First-principles data

| Crystal | Case | Theory | Remark | Result |
|---|---|---|---|---|
| isolated Mg⁰–Te⁰ atom pair | lowest electronic state found, head-on collision, by centre-of-mass energy | scalar-relativistic PBE0 | not checked against measurements | distance of closest approach at 1000 eV 0.531 angstrom |
| an isolated pair of neutral Ti and As atoms | lowest electronic state found, head-on collision, by centre-of-mass energy | scalar-relativistic MP2 | not checked against measurements; less sure, as one determinant describes the pair poorly | distance of closest approach at 1 eV 1.818 angstrom; distance of closest approach at 3 eV 1.711 angstrom; distance of closest approach at 10 eV 1.513 angstrom; distance of closest approach at 30 eV 1.283 angstrom |
| isolated Na⁰–Sn⁰ atom pair | lowest electronic state found, head-on collision, by centre-of-mass energy | scalar-relativistic ωB97M-V | not checked against measurements | distance of closest approach at 1 eV 2.075 angstrom; distance of closest approach at 3 eV 1.881 angstrom; distance of closest approach at 10 eV 1.569 angstrom; distance of closest approach at 30 eV 1.274 angstrom; distance of closest approach at 100 eV 0.995 angstrom; distance of closest approach at 300 eV 0.749 angstrom |
| an isolated pair of neutral Tc and La atoms | lowest electronic state found, head-on collision, by centre-of-mass energy | scalar-relativistic MP2 | not checked against measurements; less sure, as one determinant describes the pair poorly | distance of closest approach at 1000 eV 0.714 angstrom |